Simulation summary

According to HSE12s, the (0 1 0) Fr₂Zn₂Te₃ surface (space group C2/m, #12) (8.9 Å thick film) (remark: doubtful: the cells may differ in a second way, such as a distortion that only some of them made, so their differences needn't come from the stated change) has a calculated minimum vertical band gap of 2.449 eV.
According to HISS, the (112̄0) CdInAsS surface (space group R3m, #160) (6.3 Å thick film) has a calculated minimum vertical band gap of 2.202 eV.